First-principles data

HSE06 on r2SCAN geometries run on amorphous In-Ga-O with In:Ga = 1:1, O atom (bonded to 3 Ga; 3.72 Å from the defect) at an O vacancy with one H 3.7 Å away (charge -1; as H on metal; the missing O was bonded to 1 In and 2 Ga; the metals nearest to the vacant site are In at 1.5 Å, In at 2.0 Å, In at 2.4 Å, In at 3.3 Å and Ga at 3.3 Å) (remark: such values missed their lab check; a learned potential made the glass; it may ionize in a larger cell; metals trap two of the electrons, and in HSE06 such forms are almost never as stable as charge +1) finished: ¹⁷O quadrupolar coupling constant C_Q = 6.00 MHz
B3LYP-D4/C-PCM run on first transition state in the aqueous cleavage of the Si-O bond of SiF3-OH by water (helped by H3PO4), 3 further explicit waters, etchant at 1 mol/L, associative path; at this point: Si-O forms finished: r(Si–O_leaving) = 1.619 Å, imaginary frequency magnitude = 152 cm^-1, Si-O distance (forming bond) = 2.205 Å, angle between the forming bond and the leaving-group bond = 85 deg
r2SCAN+rVV10 run on nonpolar o-phase (Pbcn) ZrO2 (111) film with 3 layers of metal ions and vacuum on both sides, indexed on a 5.0 × 5.6 × 5.2 Å cell, bare (remark: this method missed its lab check; the Pbcn crystal isn't quite a minimum; it may have no barrier to the lower form; only metastable) finished: expansion (+) or contraction (−) of the 1–2 cation layer spacing relative to bulk (numbering starts at the face with the higher vacuum level) = 0.3 %, expansion (+) or contraction (−) of the 2–3 cation layer spacing relative to bulk (numbering starts at the face with the higher vacuum level) = 6.2 %
DD-PBE0 on HSE06 geometries run on HfZrO4 (Pc), La on Hf's site next to a vacancy of O, polar orthorhombic phase, Hf and Zr in alternate (001) planes, charge -2, spin 1/2, on the O site with 2 Hf and 1 Zr at a mean 2.11 Å, about C1 symmetry, nucleus: La with 7 O at 2.33 to 2.89 Å, part of the defect, 3.53 Å from the atom with the most spin (remark: hardly checked against measurements for such a metal; the isotropic part lacks core polarization) finished: ¹³⁹La Fermi contact hyperfine coupling = -27.8 MHz, lanthanum-139 axial hyperfine parameter b (with A∥ = a + 2b) = 7.17 MHz
r2SCAN meta-GGA run on amorphous Ga-Zn-O with Ga:Zn = 1:5, O atom (bonded to 2 Ga and 1 Zn; 2.86 Å from the defect) at an O vacancy (charge +2; the missing O was bonded to 1 Ga and 3 Zn; nearest metals Zn at 2.2 Å, Zn at 2.4 Å, Zn at 2.8 Å, Ga at 2.9 Å and Ga at 3.1 Å) (remark: not checked against measurements; a learned potential made the glass; includes a lasting rearrangement of the glass; without the cell's charged background, about 0.2 eV higher per unit of positive charge; with the core hole its sign may differ) finished: initial-state O 1s core-level binding energy shift relative to the O average in the defect-free film = -0.21 eV, initial-state contribution to the O 1s binding energy shift, referenced to the same atom with no defect present = -0.41 eV
r2SCAN meta-GGA run on NbAs (I4_1md, no. 109), unsupported 1.13-nm-thick nanosheet with (112) faces, made, 10 atomic layers, unlike faces with the top one Nb-terminated, with 3.2 H atoms/nm² adsorbed in an ordered layer on the top face, 300 K, current along [1-10], by projection on atomic spheres (remark: magnetic here, unlike the bulk, perhaps spuriously; functionals differ widely on its moments; very sensitive to the Fermi level) finished: fraction of the ballistic conductance carried by the adsorbed H atoms = 0.1 %, fraction of the ballistic conductance carried by layer 1 from the top (Nb) = 30.4 %, fraction of the ballistic conductance carried by layer 2 from the top (As) = 2.1 %, fraction of the ballistic conductance carried by layer 3 from the top (Nb) = 11.9 %, fraction of the ballistic conductance carried by layer 4 from the top (As) = 1.2 %, fraction of the ballistic conductance carried by layer 5 from the top (Nb) = 9.2 %
DD-r2SCAN run on wurtzite GaN (P63mc), Cd on Ga's site next to Cd on Ga's site, in its lowest form at each charge (remark: the spin is unsure; not checked against measurements) finished: lowest principal elastic dipole moment at charge +1 and EF = Ev (positive sign: defect expands the lattice) = 19.1 eV, second-largest principal value of the elastic dipole tensor Pij at q = +1 with the Fermi level at the valence band edge (positive sign for expansion) = 20.5 eV, maximum eigenvalue of the elastic dipole tensor Pij for q = +1 and EF = E_VBM (positive = expansive) = 28.8 eV
DD-PBE0 on HSE06 geometries run on cubic diamond (C), osmium substitutional, charge +1, spin 1/2, about D2d symmetry, nucleus: C with 4 C at 1.54 to 1.56 Å, 2.97 Å from the atom with the most spin, mean of 8 alike finished: A_iso(¹³C) = -1.30 MHz, dipolar ¹³C hyperfine coupling constant T (A∥ = a_iso + 2T) = 0.61 MHz, atomic spin population (Voronoi partitioning) = -0.001 electrons
collision-limit rate theory on ωB97M-V//ωB97X-D3(BJ) run on protolysis SnCl2 + (CH3)2NNH2 → Sn(CH3N(CH3)NH)Cl + HCl (gas phase) (remark: this method missed its lab check on rates; no saddle was found, and the real rate may be far lower) finished: base-10 logarithm of an upper bound on the probability of reaction per collision (100 °C, high-pressure limit) = -11.3, base-10 logarithm of an upper bound on the probability of reaction per collision (200 °C, high-pressure limit) = -9.3, base-10 logarithm of an upper bound on the probability of reaction per collision (300 °C, high-pressure limit) = -8.0, base-10 logarithm of an upper bound on the probability of reaction per collision (400 °C, high-pressure limit) = -7.0
HSE06 hybrid DFT run on H interstitial near the 4H-SiC(11-20)/nitrided SiO2 interface, 1.4 Å into the amorphous SiO2 from interface 1, bonded to 1 N at charge +1, bonded to 1 Si at charge -1 (remark: one site in one model; a metastable level; the H stays a proton, with its electrons on the stack's own atoms; this method missed its lab check; includes rebonding) finished: optical charge-transition level from charge 0 to -1, relative to the 4H-SiC VBM = 3.56 eV, reorganisation energy released in charge state -1 after vertical charge transition from 0 = 1.81 eV, optical charge-transition level from charge -1 to 0, relative to the 4H-SiC VBM = -0.18 eV, reorganisation energy released in charge state 0 after vertical charge transition from -1 = 1.93 eV, total mass-weighted displacement, 0/-1 = 8.0 amu^½ Å
harmonic transition-state theory on r2SCAN+rVV10//rev-vdW-DF2 run on Ni(iPr-amd)2* → Ni(CH3CH(CH2)NC(CH3)NCH(CH3)CH3)(iPr-amd)* + H* on Al/Ni-terminated NiAl(110) precovered with 2.4 CH3 per nm², 1.64 nm² cell, iPr-amd: N,N'-diisopropylacetamidinate (remark: the same calculation in rev-vdW-DF2 missed its lab check on clean surfaces' barriers; DFT didn't follow the whole path; may be too fast, as any rise to the separated fragments isn't counted) finished: log10(kf/s⁻¹) at 300 °C = 5.6, log10(kf/s⁻¹) at 400 °C = 6.8
rev-vdW-DF2 run on SiH3SiHSiH3* on N(CH3)2-precovered Si-terminated t-MoSi2(112) (4.0 N(CH3)2 per nm²), 1.24 nm² cell finished: Bader net charge Q_ads = -0.13 e, adsorbate-induced work function change = 0.38 eV, top harmonic vibrational frequency of the adsorbed species = 2181 cm^-1
PBEsol ΔSCF on r2SCAN+rVV10 geometries run on bare wurtzite ZnO(10-10) surface, surface Zn atom (bonded to 3 O, and to F of the adsorbate; 0.1 Å above the adsorbate-free surface's top heavy atom; Zn-O 1.93 to 2.06 Å, Zn-adsorbate F 1.86 Å; one of 2 alike) beside reacted NF3 (split into FN (on O) and 2 × F (on Zn)), coverage 0.75 per nm² (remark: its lab check passed, but had no case like this; other products may be lower) finished: Zn 2p3/2 chemical shift referenced to the substrate's own Zn 2p3/2 line = 0.20 eV
r2SCAN+rVV10 run on wurtzite-structure AlN with 8.33% of its cation sites occupied by Y, (0001) film at +1% biaxial strain, one quasi-random Al44Y4N48 cell, uniform polarization reversal through the layered hexagonal structure (remark: this method missed its lab check; real films switch at far lower fields) finished: homogeneous-switching coercive field from the path's steepest slope, forward = 31.3 MV/cm, intrinsic coercive field from max. dE/dP along the path, backward switching = 31.2 MV/cm
HSE06 hybrid DFT run on ordered Mg0.5Zn0.5Se (P-4m2, no. 115), zinc-site lead, an ordered alloy (remark: a further charge may be stable) finished: max. stable charge state q = 2 e, lowest value of q among the stable charge states = 0.00 e
HSE06 hybrid DFT run on interfacial N dangling bond backed by two Si and one Ga, with F added, in Si3N4 on the polar faces of Al0.25Ga0.75N, 1.1 Å into the amorphous Si3N4 from interface 1, the metal face, (0001), of Al0.25Ga0.75N against Si3N4 (remark: one site in one model; a metastable level; the glass itself may hold the carrier; a lower structure may be missing; a nearby site is lower; a lower state of another sort isn't counted; the carrier is trapped on other atoms nearby; this method missed its lab check) finished: trap energy ET − EV for the +1/0 transition, with respect to the Al0.25Ga0.75N valence band = 0.87 eV
rev-vdW-DF2 run on transfer of one oxygen atom from N2O* to the surface, leaving N2*, on Ru(0001) initially covered with 1.9 Cp rings/nm², 1.59 nm² cell (remark: not checked against measurements) finished: reaction energy at infinite separation of the adsorbed species = -2.63 eV
GGA-PBEsol run on Nb5/MoS2 monolayer, freestanding, with 1 in 16 top S atoms vacant, lowest form found, unreacted with the surface (remark: the same calculation in r2SCAN+rVV10 missed its lab check; each separated part has a vacancy of its own; rests on an intact structure that is metastable against reacting with the surface) finished: Eb = [n E_adatom/slab − E_cluster/slab − (n − 1) E_slab]/n = -0.37 eV, E_detach (one atom to an isolated adatom) = -0.61 eV, fragmentation energy, N → 3 + 2 atoms, both fragments adsorbed = 0.05 eV
PBE0-D3(BJ)/SMD//B3LYP-D4 run on cleavage of the Si(OH)2-O Si-O bond in ring Si(OH)2O(SiH2O)2 (strained-SiO2 cluster model) by HF in the presence of HCl, in water, 3 further explicit waters, etchant at 1 mol/L, its parts already together, associative path (remark: this method missed its lab check; in ωB97M-V/SMD it lies below a neighboring minimum, so is no barrier from that side) finished: relative Gibbs energy of TS3 (Si-O scission and H transfer, 25 °C, separated reactants = 0) = 40.6 kJ mol⁻¹
HSE06 hybrid DFT run on zinc-blende GaAs (F-43m), Pt on Ga's site, charge -2, spin 1/2, about Cs symmetry, nucleus: As with 4 Ga at 2.45 to 2.48 Å, 6.26 Å from the atom with the most spin, mean of 2 alike finished: ⁷⁵As nuclear quadrupole coupling constant = -11.4 MHz, nuclear quadrupole coupling asymmetry η = 0.59, atomic spin population (Voronoi partitioning) = 0.022 electrons, atomic s spin population ρs (PAW sphere) = 0.002 electrons, p-projected spin magnetization within the atom's PAW sphere = 0.011 electrons
GGA-PBEsol run on Rh (Fm-3m, no. 225), As randomly substituted for Rh, 12.0 per 100 lattice sites finished: N(EF) = 1.2 states/(eV atom)
HSE06 hybrid DFT run on 4H-SiC (P6_3mc, no. 186), carbon-site phosphorus complexed with carbon-site nitrogen, in its lowest form at each charge (remark: the pair may not be bound; not checked against measurements) finished: ΔV_rel (q = +2, EF = EV) = 8.9 Å3, relaxation volume for q = +2, EF at the CBM = 9.6 Å3, gradient of formation energy against tensile biaxial strain, (001) plane, charge +2, p-type limit (EF at VBM) = -309 meV/%, strain sensitivity of the charged-state formation energy at the VBM, q = +2, uniaxial tensile stress along [100], signed per unit tensile strain = -122 meV/%
GGA-PBEsol run on an α-In2Se3-type monolayer of Al2S2Se (S-Al-Se-Al-S from the bottom), in a form with sixfold metals and the middle anion centred (AbCaB), on its own relaxed lattice (remark: not checked against measurements) finished: energy difference ΔE with respect to the polar phase = -95.53 meV per 5-atom cell
r2SCAN+rVV10 on r2SCAN geometries run on Ni atom dissolved interstitially in amorphous Ta3N5, charge +3, Fermi level at mid-gap, mean over cells' lowest sites (remark: not checked against measurements; a learned potential made the glass) finished: solution energy relative to bulk Ni = -0.43 eV, formation energy with μ_Ni set to the energy of an isolated Ni atom = -5.28 eV